We ran DFT-r2SCAN on Ba4Cu3Al (Pmm2) and found that its R at λ = 450 nm is 43 %, its R at λ = 550 nm is 54 %, its R at λ = 633 nm is 54 % and its R at λ = 650 nm is 54 %.